crystal, symmetry, functional, remark, highest optical phonon frequency at Γ [cm^-1]
Sc₃As₂, "R-3m, No. 166", DFT-r2SCAN, without LO-TO splitting, 258